Computed values

monoclinic ZnC$_2$N$_2$S$_2$ in C2/m, #12 was studied in r²SCAN+rVV10, where its electron effective mass m* equals 1.16 mₑ.
Within DFT-r2SCAN, trigonal Sc$_2$MnRu$_2$Sn in P$\bar{3}$m1, #164 is found to have a ΔH$_f$ of -0.5 eV/atom.
Within DFT-HSE06, CsLi2Br3 in P-4m2 is found to have an a of 4.265 Å, a cell length c of 10.01 Å, a D$_{calc}$ of 3.524 g/cm3, an average nearest-neighbor distance of 2.752 Å and an average distance between Br and its 2 nearest neighbours of 2.576 Å.
Ti4TaCo3 in P4/mmm was studied in DFT-PBEsol (remark: without LO-TO splitting), where its highest-frequency Γ mode without LO–TO splitting equals 323 1/cm.
Within MACE-MPA-0 (machine-learned potential), orthorhombic LaYMn$_2$Rh$_2$P$_4$ in C222, #21 (remark: without LO-TO splitting) is found to have a highest-frequency Γ mode without LO–TO splitting of 330 1/cm.
Au3AlGa2O6 in C2/m was studied in DFT-HSE06, where its ΔH$_f$ equals -1.4 eV/atom.
Within GW (G₀W₀@r²SCAN), orthorhombic Sr$_3$AsBi in Pmmn, #59 is found to have a calculated band gap of 1.4 eV.
rhombohedral cesium lead bromide in R$\bar{3}$c, #167 was studied in evGW0@r²SCAN, where its calculated band gap equals 3.4 eV.
Within DFT-HSE06, orthorhombic Hg$_5$S$_3$Te$_2$ in Imm2, #44 (on the lattice of Cd5S3Te2) is found to have a calculated band gap of 0.0 eV.
rhombohedral Cd$_4$ZnSeTe$_4$ in R3m, #160 was studied in PET-OMat-S (machine-learned potential), where its lowest zone-centre optic mode frequency (negative when imaginary) equals 21.39 1/cm.
triclinic BaCu$_2$GeS$_3$Se in P1, #1 (-1% biaxial strain in the (100) plane) was studied in PET-OMat-S (machine-learned potential) (remark: doubtful: this method may have relaxed the cell to another structure than the given one), where its lowest zone-centre optic mode frequency (negative when imaginary) equals 26.95 1/cm.
Within DFT (LDA), monoclinic Be$_2$Si$_2$Bi$_3$Sb in C2, #5 (remark: doubtful: the gap is so narrow that the bands may be inverted) is found to have an orientationally averaged effective hole mass (harmonic average) of 0.113 mₑ.